Relaxed structures from a DFT study of a Ge vacancy near the interface of pseudomorphic Ge on Si(001)

They can include metastable forms and reference structures, such as a clean host or a free molecule. Learned potentials proposed many of the starting structures, and made any amorphous part.

A periodic cell (Ge119Si120, charge -1, net moment 1 μB), relaxed in r2SCAN:
239
Lattice="12.174 0 0 0 12.174 0 0 0 33.8162" pbc="T T T"
Ge 7.915 0.605 0.727
Ge 11.565 1.824 0.725
Ge 3.042 3.043 0.727
Ge 6.699 4.256 0.727
Ge 10.351 5.479 0.73
Ge 1.818 6.703 0.722
Ge 5.478 7.911 0.71
Ge 9.138 9.118 0.722
Ge 0.606 10.342 0.73
Ge 4.258 11.565 0.727
Ge 3.655 1.22 2.194
Ge 7.302 2.428 2.193
Ge 10.968 3.652 2.191
Ge 2.426 4.879 2.18
Ge 6.092 6.094 2.178
Ge 9.74 7.299 2.204
Ge 1.217 8.523 2.204
Ge 4.865 9.727 2.178
Ge 8.53 10.943 2.18
Ge 12.163 12.17 2.191
Ge 1.817 0.61 3.645
Ge 9.14 3.037 3.644
Ge 4.253 5.506 3.62
Ge 6.703 10.316 3.62
Ge 5.479 1.824 3.659
Ge 0.618 4.26 3.659
Ge 7.909 6.681 3.658
Ge 11.565 7.911 3.668
Ge 3.048 9.14 3.658
Ge 10.34 11.561 3.659
Ge 9.731 1.219 5.12
Ge 1.227 2.429 5.12
Ge 4.848 3.69 5.072
Ge 8.502 4.842 5.115
Ge 12.166 6.074 5.129
Ge 3.651 7.31 5.116
Ge 7.306 8.511 5.116
Ge 10.965 9.747 5.129
Ge 2.455 10.979 5.115
Ge 6.109 12.132 5.072
Ge 7.874 0.651 6.574
Ge 11.565 1.824 6.582
Ge 3.084 2.997 6.574
Ge 6.667 4.205 6.575
Ge 10.317 5.463 6.582
Ge 1.831 6.67 6.584
Ge 5.478 7.91 6.588
Ge 9.126 9.15 6.584
Ge 0.64 10.358 6.582
Ge 4.29 11.616 6.575
Ge 0.161 0.053 8.044
Ge 10.795 3.594 8.044
Ge 2.408 4.811 8.027
Ge 6.037 6.041 8.025
Ge 9.714 7.306 8.032
Ge 1.243 8.515 8.032
Ge 4.92 9.779 8.024
Ge 8.55 11.01 8.027
Ge 4.135 1.37 8.072
Ge 6.821 2.277 8.072
Ge 2.108 0.673 9.458
Ge 8.849 2.974 9.458
Ge 0.53 4.2 9.474
Ge 4.284 5.258 9.531
Ge 7.855 6.732 9.483
Ge 11.565 7.911 9.479
Ge 3.101 9.089 9.483
Ge 6.673 10.562 9.529
Ge 10.427 11.621 9.475
Ge 5.953 0.431 10.818
Ge 5.004 3.213 10.818
Ge 9.685 1.232 10.938
Ge 1.272 2.416 10.938
Ge 8.439 4.867 10.936
Ge 12.159 6.061 10.925
Ge 3.688 7.198 10.912
Ge 7.269 8.623 10.913
Ge 10.972 9.76 10.925
Ge 2.517 10.954 10.936
Ge 7.838 0.594 12.379
Ge 11.566 1.824 12.36
Ge 3.12 3.053 12.379
Ge 6.606 4.223 12.382
Ge 10.315 5.457 12.368
Ge 1.832 6.674 12.377
Ge 5.478 7.91 12.384
Ge 9.124 9.148 12.378
Ge 0.641 10.364 12.369
Ge 4.35 11.597 12.382
Ge 12.167 0.001 13.837
Ge 10.964 3.646 13.836
Ge 2.454 4.858 13.844
Ge 6.079 6.076 13.843
Ge 9.728 7.3 13.825
Ge 1.229 8.52 13.825
Ge 4.877 9.745 13.843
Ge 8.503 10.964 13.845
Ge 3.63 1.204 13.854
Ge 7.327 2.442 13.854
Ge 1.813 0.605 15.313
Ge 5.479 1.823 15.292
Ge 9.145 3.041 15.313
Ge 0.618 4.259 15.295
Ge 4.261 5.487 15.314
Ge 7.91 6.687 15.296
Ge 11.565 7.91 15.278
Ge 3.047 9.133 15.297
Ge 6.696 10.334 15.314
Ge 10.339 11.562 15.296
Ge 6.085 0 16.764
Ge 9.746 1.212 16.771
Ge 1.211 2.435 16.771
Ge 4.872 3.646 16.764
Ge 8.53 4.87 16.769
Ge 0.001 6.089 16.756
Ge 3.65 7.311 16.773
Ge 7.307 8.51 16.772
Ge 10.956 9.732 16.756
Ge 2.426 10.95 16.769
Si 7.913 0.604 18.169
Si 11.566 1.824 18.179
Si 3.044 3.043 18.169
Si 6.698 4.259 18.168
Si 10.354 5.482 18.172
Si 1.822 6.696 18.17
Si 5.479 7.911 18.176
Si 9.134 9.125 18.17
Si 0.603 10.339 18.172
Si 4.259 11.562 18.168
Si 3.651 1.215 19.525
Si 7.306 2.433 19.525
Si 10.956 3.653 19.529
Si 2.433 4.868 19.526
Si 6.087 6.082 19.528
Si 9.742 7.303 19.531
Si 1.215 8.518 19.532
Si 4.87 9.739 19.528
Si 8.524 10.953 19.525
Si 0.001 12.169 19.529
Si 1.827 0.605 20.89
Si 5.478 1.824 20.886
Si 9.13 3.043 20.89
Si 0.609 4.259 20.89
Si 4.26 5.476 20.888
Si 7.913 6.694 20.89
Si 11.565 7.911 20.895
Si 3.044 9.128 20.89
Si 6.697 10.346 20.888
Si 10.348 11.563 20.89
Si 4.869 3.649 22.249
Si 6.088 12.172 22.249
Si 9.739 1.216 22.25
Si 1.217 2.432 22.25
Si 8.521 4.868 22.252
Si 0 6.084 22.254
Si 3.652 7.302 22.251
Si 7.304 8.52 22.251
Si 10.957 9.738 22.254
Si 2.436 10.954 22.252
Si 7.913 0.607 23.611
Si 11.565 1.824 23.612
Si 3.044 3.041 23.611
Si 6.694 4.259 23.611
Si 10.347 5.476 23.613
Si 1.827 6.693 23.613
Si 5.478 7.911 23.612
Si 9.13 9.128 23.613
Si 0.609 10.346 23.613
Si 4.262 11.563 23.611
Si 3.653 1.215 24.973
Si 7.304 2.433 24.973
Si 10.957 3.65 24.974
Si 2.435 4.867 24.973
Si 6.087 6.085 24.973
Si 9.739 7.302 24.974
Si 1.218 8.52 24.974
Si 4.87 9.737 24.973
Si 8.521 10.955 24.973
Si 0 12.172 24.974
Si 1.827 0.607 26.334
Si 5.478 1.824 26.334
Si 9.13 3.041 26.334
Si 0.609 4.258 26.334
Si 4.261 5.475 26.334
Si 7.913 6.693 26.334
Si 11.565 7.911 26.334
Si 3.044 9.129 26.334
Si 6.696 10.347 26.334
Si 10.348 11.564 26.334
Si 9.739 1.216 27.696
Si 1.218 2.432 27.696
Si 4.869 3.65 27.696
Si 8.521 4.867 27.695
Si 0 6.085 27.695
Si 3.653 7.302 27.695
Si 7.304 8.52 27.695
Si 10.956 9.737 27.695
Si 2.435 10.955 27.695
Si 6.088 12.172 27.696
Si 7.914 0.608 29.057
Si 11.565 1.824 29.056
Si 3.043 3.04 29.057
Si 6.695 4.258 29.057
Si 10.348 5.476 29.055
Si 1.827 6.693 29.055
Si 5.478 7.911 29.057
Si 9.13 9.129 29.055
Si 0.609 10.346 29.055
Si 4.261 11.564 29.057
Si 3.653 1.214 30.42
Si 7.304 2.434 30.42
Si 10.957 3.651 30.418
Si 2.433 4.866 30.417
Si 6.087 6.084 30.418
Si 9.738 7.302 30.414
Si 1.219 8.52 30.414
Si 4.87 9.738 30.418
Si 8.523 10.956 30.417
Si 0 12.171 30.418
Si 1.825 0.605 31.78
Si 5.478 1.824 31.783
Si 9.131 3.043 31.78
Si 0.608 4.259 31.781
Si 4.259 5.474 31.779
Si 7.914 6.692 31.779
Si 11.565 7.911 31.773
Si 3.043 9.13 31.779
Si 6.697 10.348 31.779
Si 10.349 11.563 31.781
Si 9.739 1.216 33.136
Si 1.218 2.432 33.136
Si 4.87 3.651 33.139
Si 8.525 4.869 33.139
Si 12.171 6.089 33.133
Si 3.648 7.301 33.131
Si 7.308 8.521 33.131
Si 10.96 9.733 33.134
Si 2.432 10.953 33.139
Si 6.087 12.171 33.139

A periodic cell (Ge119Si120), relaxed in HSE06:
239
Lattice="12.174 0 0 0 12.174 0 0 0 33.8162" pbc="T T T"
Ge 7.914 0.604 0.704
Ge 11.564 1.827 0.697
Ge 3.04 3.049 0.704
Ge 6.698 4.26 0.703
Ge 10.351 5.485 0.706
Ge 1.814 6.71 0.7
Ge 5.477 7.914 0.685
Ge 9.14 9.118 0.7
Ge 0.604 10.342 0.706
Ge 4.257 11.567 0.703
Ge 3.652 1.223 2.169
Ge 7.303 2.43 2.169
Ge 10.973 3.657 2.162
Ge 2.424 4.886 2.159
Ge 6.093 6.1 2.156
Ge 9.744 7.301 2.188
Ge 1.211 8.526 2.188
Ge 4.861 9.727 2.156
Ge 8.531 10.942 2.159
Ge 12.156 12.17 2.163
Ge 1.81 0.611 3.614
Ge 5.477 1.827 3.635
Ge 9.145 3.043 3.614
Ge 0.616 4.267 3.64
Ge 4.252 5.519 3.597
Ge 7.909 6.686 3.639
Ge 3.045 9.142 3.639
Ge 6.703 10.309 3.598
Ge 10.338 11.561 3.64
Ge 11.564 7.914 3.664
Ge 4.846 3.699 5.043
Ge 6.109 12.129 5.043
Ge 9.737 1.229 5.093
Ge 1.218 2.424 5.093
Ge 8.513 4.844 5.089
Ge 12.169 6.073 5.125
Ge 3.649 7.316 5.107
Ge 7.305 8.511 5.107
Ge 10.96 9.755 5.125
Ge 2.441 10.983 5.09
Ge 7.876 0.659 6.537
Ge 3.079 2.995 6.537
Ge 6.669 4.221 6.538
Ge 4.286 11.606 6.538
Ge 11.564 1.827 6.568
Ge 10.312 5.473 6.574
Ge 1.84 6.662 6.583
Ge 5.477 7.914 6.585
Ge 9.114 9.166 6.583
Ge 0.643 10.355 6.574
Ge 0.176 0.059 8.03
Ge 4.143 1.367 8.022
Ge 6.811 2.287 8.022
Ge 10.779 3.594 8.03
Ge 2.398 4.778 8.02
Ge 6.048 6.036 8.02
Ge 9.709 7.321 8.029
Ge 1.246 8.507 8.029
Ge 4.907 9.792 8.02
Ge 8.557 11.05 8.02
Ge 2.137 0.655 9.446
Ge 8.818 2.998 9.446
Ge 0.517 4.186 9.472
Ge 4.314 5.155 9.503
Ge 7.836 6.795 9.482
Ge 11.564 7.914 9.478
Ge 3.119 9.032 9.482
Ge 6.641 10.672 9.503
Ge 10.438 11.641 9.472
Ge 5.927 0.499 10.939
Ge 9.687 1.261 10.93
Ge 1.268 2.392 10.93
Ge 5.028 3.154 10.938
Ge 8.434 4.911 10.929
Ge 12.161 6.057 10.922
Ge 3.714 7.118 10.918
Ge 7.242 8.709 10.919
Ge 10.969 9.77 10.923
Ge 2.521 10.916 10.929
Ge 7.871 0.642 12.414
Ge 11.564 1.827 12.368
Ge 3.084 3.01 12.414
Ge 6.656 4.227 12.417
Ge 10.316 5.465 12.371
Ge 1.835 6.659 12.377
Ge 5.478 7.913 12.382
Ge 9.12 9.168 12.378
Ge 0.639 10.362 12.371
Ge 4.299 11.599 12.418
Ge 12.162 -0.001 13.845
Ge 10.967 3.654 13.845
Ge 9.722 7.311 13.825
Ge 1.233 8.516 13.825
Ge 3.604 1.192 13.913
Ge 7.351 2.461 13.913
Ge 2.464 4.859 13.858
Ge 6.075 6.088 13.859
Ge 4.88 9.739 13.859
Ge 8.492 10.968 13.858
Ge 5.478 1.826 15.316
Ge 0.622 4.257 15.307
Ge 4.262 5.49 15.334
Ge 7.917 6.687 15.308
Ge 11.565 7.913 15.281
Ge 3.038 9.139 15.309
Ge 6.693 10.336 15.334
Ge 10.333 11.569 15.307
Ge 1.783 0.6 15.356
Ge 9.172 3.053 15.356
Ge 6.082 0.002 16.787
Ge 9.753 1.21 16.801
Ge 1.202 2.443 16.801
Ge 4.873 3.65 16.787
Ge 8.535 4.881 16.797
Ge 0.003 6.094 16.764
Ge 3.648 7.319 16.788
Ge 7.307 8.507 16.788
Ge 10.953 9.733 16.764
Ge 2.42 10.945 16.797
Si 7.913 0.606 18.191
Si 11.565 1.827 18.212
Si 3.042 3.047 18.191
Si 6.7 4.263 18.19
Si 10.361 5.489 18.193
Si 1.82 6.702 18.185
Si 5.478 7.913 18.192
Si 9.136 9.125 18.185
Si 0.594 10.338 18.193
Si 4.255 11.564 18.19
Si 3.649 1.218 19.542
Si 7.306 2.435 19.542
Si 2.431 4.874 19.54
Si 6.086 6.086 19.544
Si 9.745 7.308 19.548
Si 1.21 8.519 19.548
Si 4.87 9.741 19.544
Si 8.524 10.953 19.54
Si 10.954 3.659 19.55
Si 0.002 12.168 19.55
Si 1.828 0.606 20.905
Si 5.478 1.827 20.898
Si 9.127 3.047 20.905
Si 0.609 4.263 20.904
Si 4.258 5.479 20.9
Si 7.914 6.697 20.9
Si 11.565 7.914 20.912
Si 3.042 9.13 20.9
Si 6.697 10.347 20.9
Si 10.346 11.564 20.904
Si 6.088 0.001 22.256
Si 9.738 1.219 22.259
Si 1.217 2.435 22.259
Si 4.867 3.652 22.256
Si 8.519 4.872 22.261
Si -0.001 6.086 22.265
Si 3.651 7.305 22.259
Si 7.305 8.522 22.259
Si 10.956 9.741 22.264
Si 2.437 10.955 22.261
Si 7.912 0.61 23.615
Si 11.565 1.827 23.616
Si 3.043 3.043 23.615
Si 6.692 4.262 23.616
Si 10.346 5.478 23.618
Si 1.826 6.696 23.618
Si 5.478 7.914 23.615
Si 9.129 9.131 23.618
Si 0.61 10.349 23.618
Si 4.263 11.565 23.616
Si 0 0.001 24.974
Si 3.652 1.217 24.973
Si 7.303 2.436 24.973
Si 10.955 3.652 24.974
Si 2.435 4.869 24.974
Si 6.085 6.087 24.973
Si 9.738 7.305 24.975
Si 1.217 8.522 24.975
Si 4.87 9.74 24.973
Si 8.521 10.958 24.974
Si 1.827 0.61 26.33
Si 5.478 1.827 26.331
Si 9.129 3.044 26.33
Si 0.608 4.26 26.33
Si 4.26 5.478 26.331
Si 7.911 6.696 26.331
Si 11.565 7.914 26.331
Si 3.044 9.131 26.331
Si 6.695 10.349 26.331
Si 10.347 11.567 26.33
Si 6.087 0.001 27.689
Si 9.738 1.219 27.688
Si 1.217 2.434 27.688
Si 4.868 3.652 27.689
Si 8.52 4.869 27.688
Si -0.001 6.087 27.687
Si 3.652 7.305 27.688
Si 7.303 8.523 27.687
Si 10.956 9.74 27.687
Si 2.435 10.958 27.688
Si 7.913 0.611 29.046
Si 11.564 1.827 29.045
Si 3.042 3.042 29.046
Si 6.694 4.261 29.046
Si 10.347 5.478 29.043
Si 1.826 6.695 29.043
Si 5.477 7.914 29.045
Si 9.129 9.132 29.043
Si 0.608 10.349 29.043
Si 4.261 11.566 29.046
Si -0.001 0 30.402
Si 3.652 1.217 30.404
Si 7.302 2.437 30.404
Si 10.955 3.653 30.402
Si 2.432 4.869 30.401
Si 6.085 6.087 30.403
Si 9.737 7.305 30.398
Si 1.218 8.523 30.398
Si 4.87 9.74 30.403
Si 8.523 10.959 30.401
Si 1.825 0.608 31.761
Si 5.477 1.827 31.764
Si 9.129 3.046 31.761
Si 0.606 4.262 31.761
Si 4.257 5.477 31.759
Si 7.913 6.695 31.759
Si 11.564 7.914 31.75
Si 3.041 9.132 31.759
Si 6.698 10.35 31.759
Si 10.348 11.565 31.761
Si 9.736 1.218 33.112
Si 1.218 2.435 33.112
Si 4.869 3.655 33.116
Si 8.524 4.872 33.116
Si 12.17 6.094 33.109
Si 3.646 7.304 33.109
Si 7.309 8.523 33.109
Si 10.959 9.733 33.109
Si 2.431 10.955 33.116
Si 6.086 12.172 33.116

A periodic cell (Ge119Si120, charge -1, net moment 1 μB), relaxed in HSE06:
239
Lattice="12.174 0 0 0 12.174 0 0 0 33.8162" pbc="T T T"
Ge 7.914 0.606 0.708
Ge 11.565 1.827 0.707
Ge 3.041 3.047 0.708
Ge 6.699 4.26 0.708
Ge 10.351 5.482 0.713
Ge 1.816 6.708 0.703
Ge 5.478 7.914 0.689
Ge 9.139 9.119 0.703
Ge 0.604 10.345 0.713
Ge 4.256 11.568 0.708
Ge 3.653 1.223 2.177
Ge 7.302 2.431 2.177
Ge 10.969 3.655 2.177
Ge 2.424 4.883 2.163
Ge 6.092 6.099 2.16
Ge 9.739 7.301 2.191
Ge 1.216 8.526 2.191
Ge 4.863 9.728 2.16
Ge 8.531 10.944 2.163
Ge 12.161 12.172 2.177
Ge 1.815 0.614 3.631
Ge 5.478 1.827 3.644
Ge 9.14 3.039 3.631
Ge 0.618 4.264 3.648
Ge 4.251 5.515 3.602
Ge 7.907 6.683 3.646
Ge 3.048 9.144 3.647
Ge 6.704 10.313 3.602
Ge 10.337 11.563 3.648
Ge 11.564 7.914 3.66
Ge 9.731 1.222 5.112
Ge 1.224 2.431 5.112
Ge 4.844 3.698 5.053
Ge 8.5 4.842 5.106
Ge 12.163 6.075 5.123
Ge 3.649 7.314 5.108
Ge 7.306 8.514 5.108
Ge 10.966 9.752 5.123
Ge 2.455 10.985 5.106
Ge 6.112 12.13 5.053
Ge 7.872 0.645 6.562
Ge 11.565 1.827 6.578
Ge 3.083 3.008 6.562
Ge 6.658 4.213 6.562
Ge 10.312 5.464 6.577
Ge 1.83 6.673 6.579
Ge 5.477 7.914 6.582
Ge 9.125 9.155 6.579
Ge 0.643 10.364 6.577
Ge 4.297 11.615 6.562
Ge 0.183 0.065 8.042
Ge 4.157 1.382 8.049
Ge 6.798 2.272 8.048
Ge 10.772 3.589 8.042
Ge 2.397 4.811 8.027
Ge 6.031 6.043 8.023
Ge 9.711 7.309 8.03
Ge 1.244 8.518 8.03
Ge 4.924 9.784 8.024
Ge 8.558 11.016 8.027
Ge 2.138 0.686 9.462
Ge 8.817 2.967 9.462
Ge 0.514 4.198 9.471
Ge 4.279 5.252 9.53
Ge 7.85 6.738 9.482
Ge 11.565 7.914 9.477
Ge 3.105 9.089 9.482
Ge 6.676 10.575 9.531
Ge 10.441 11.629 9.471
Ge 5.95 0.444 10.828
Ge 5.005 3.209 10.827
Ge 9.681 1.231 10.941
Ge 1.274 2.422 10.941
Ge 8.429 4.872 10.939
Ge 12.156 6.063 10.927
Ge 3.689 7.196 10.915
Ge 7.267 8.631 10.915
Ge 10.973 9.764 10.927
Ge 2.526 10.955 10.94
Ge 7.838 0.596 12.388
Ge 11.564 1.827 12.361
Ge 3.117 3.057 12.388
Ge 6.603 4.226 12.392
Ge 10.311 5.458 12.371
Ge 1.83 6.675 12.381
Ge 5.478 7.913 12.39
Ge 9.125 9.152 12.381
Ge 0.644 10.369 12.371
Ge 4.352 11.601 12.393
Ge 12.165 0.004 13.843
Ge 10.964 3.649 13.843
Ge 9.726 7.303 13.831
Ge 1.229 8.524 13.831
Ge 3.627 1.207 13.865
Ge 7.327 2.446 13.865
Ge 2.455 4.863 13.855
Ge 6.076 6.08 13.853
Ge 4.879 9.746 13.854
Ge 8.5 10.964 13.855
Ge 1.809 0.609 15.325
Ge 5.477 1.827 15.305
Ge 9.146 3.044 15.325
Ge 0.617 4.262 15.306
Ge 4.259 5.492 15.329
Ge 7.91 6.69 15.307
Ge 11.565 7.913 15.286
Ge 3.045 9.137 15.308
Ge 6.696 10.335 15.329
Ge 10.338 11.565 15.306
Ge 6.083 0.003 16.778
Ge 9.745 1.214 16.786
Ge 1.209 2.439 16.786
Ge 4.872 3.65 16.779
Ge 8.53 4.873 16.783
Ge 0 6.093 16.768
Ge 3.648 7.316 16.788
Ge 7.307 8.511 16.788
Ge 10.955 9.734 16.768
Ge 2.424 10.954 16.783
Si 7.912 0.607 18.184
Si 11.565 1.827 18.195
Si 3.043 3.046 18.184
Si 6.698 4.262 18.183
Si 10.354 5.485 18.186
Si 1.821 6.7 18.186
Si 5.478 7.913 18.192
Si 9.134 9.127 18.186
Si 0.601 10.342 18.186
Si 4.257 11.565 18.183
Si 3.65 1.218 19.538
Si 7.305 2.435 19.538
Si 10.955 3.656 19.542
Si 2.432 4.871 19.538
Si 6.086 6.085 19.541
Si 9.742 7.306 19.544
Si 1.213 8.521 19.544
Si 4.869 9.742 19.541
Si 8.523 10.956 19.538
Si 0 12.171 19.542
Si 1.826 0.607 20.899
Si 5.477 1.827 20.895
Si 9.129 3.046 20.899
Si 0.608 4.262 20.9
Si 4.258 5.478 20.898
Si 7.913 6.696 20.899
Si 11.564 7.913 20.905
Si 3.042 9.131 20.899
Si 6.696 10.349 20.898
Si 10.347 11.565 20.9
Si 6.087 0.001 22.255
Si 9.739 1.219 22.256
Si 1.216 2.434 22.256
Si 4.868 3.652 22.255
Si 8.52 4.871 22.258
Si -0.001 6.086 22.26
Si 3.651 7.304 22.257
Si 7.304 8.523 22.257
Si 10.956 9.741 22.26
Si 2.435 10.956 22.258
Si 7.912 0.61 23.614
Si 11.564 1.827 23.614
Si 3.043 3.043 23.614
Si 6.693 4.261 23.614
Si 10.346 5.478 23.616
Si 1.826 6.696 23.616
Si 5.477 7.914 23.615
Si 9.129 9.131 23.616
Si 0.608 10.349 23.616
Si 4.261 11.566 23.614
Si -0.001 0.001 24.973
Si 3.652 1.217 24.972
Si 7.303 2.436 24.972
Si 10.956 3.652 24.973
Si 2.434 4.869 24.973
Si 6.086 6.087 24.973
Si 9.738 7.305 24.974
Si 1.217 8.522 24.974
Si 4.869 9.74 24.973
Si 8.52 10.958 24.973
Si 1.826 0.609 26.33
Si 5.477 1.827 26.331
Si 9.129 3.044 26.33
Si 0.608 4.261 26.331
Si 4.26 5.478 26.331
Si 7.912 6.696 26.331
Si 11.564 7.913 26.331
Si 3.043 9.131 26.331
Si 6.695 10.349 26.331
Si 10.347 11.567 26.331
Si 6.087 0.001 27.69
Si 9.738 1.219 27.689
Si 1.217 2.434 27.689
Si 4.868 3.652 27.69
Si 8.52 4.87 27.689
Si -0.001 6.087 27.688
Si 3.652 7.304 27.688
Si 7.303 8.523 27.688
Si 10.955 9.74 27.688
Si 2.435 10.957 27.689
Si 7.913 0.611 29.047
Si 11.564 1.827 29.047
Si 3.042 3.042 29.047
Si 6.694 4.261 29.047
Si 10.347 5.478 29.045
Si 1.826 6.695 29.045
Si 5.477 7.914 29.047
Si 9.129 9.132 29.045
Si 0.608 10.349 29.045
Si 4.261 11.566 29.047
Si -0.001 0 30.405
Si 3.652 1.217 30.407
Si 7.303 2.436 30.407
Si 10.956 3.653 30.405
Si 2.432 4.868 30.404
Si 6.086 6.087 30.405
Si 9.737 7.305 30.401
Si 1.218 8.522 30.401
Si 4.869 9.74 30.405
Si 8.523 10.959 30.404
Si 1.824 0.608 31.764
Si 5.478 1.827 31.766
Si 9.131 3.046 31.764
Si 0.607 4.262 31.765
Si 4.258 5.476 31.762
Si 7.914 6.695 31.762
Si 11.564 7.914 31.756
Si 3.041 9.133 31.762
Si 6.697 10.351 31.762
Si 10.348 11.565 31.765
Si 6.086 -0.001 33.12
Si 9.738 1.219 33.117
Si 1.217 2.435 33.117
Si 4.869 3.654 33.12
Si 8.525 4.871 33.121
Si 12.169 6.093 33.114
Si 3.647 7.304 33.111
Si 7.308 8.524 33.111
Si 10.96 9.734 33.114
Si 2.43 10.956 33.12
